Computed values

crystal; case; functional; remark; average M–O_4c bond length at the lower-vacuum-level surface [angstrom]; average Bader charge of O bonded to 4 cations at the surface with the lower vacuum level [e]; average bond length of OH bonded to 1 cation on the surface with the lower vacuum level [angstrom]; ⟨q_Bader⟩ for OH coordinated by 1 cation on the lower-E_vac surface [e]; mean length of the bonds from μ_2-OH to cations on the lower-vacuum-level face [angstrom]; average Bader charge q(OH) at sites with 2 nearest-neighbour cations on the face of lower vacuum level [e]
a free-standing (010) film of 6 cation layers cut from polar orthorhombic (Pca21) Hf0.5Zr0.5O2; polar axis c, Hf and Zr in alternate planes, with 3 H2O taken up on each face per 27 Å² cell; r2SCAN+rVV10; "not checked against measurements; some molecules are loosely bound and turn easily; sensitive to the arrangement of H"; 2.17; -1.34; 2.02; -0.66; 2.15; -0.68